We ran PBEsol+SOC on PoSe3 (space group Im-3m) (remark: doubtful: it includes the strain energy of another functional's geometry) and found that its ΔH_mix from the Pm-3m end members Po and Se is -2.986 meV per atom.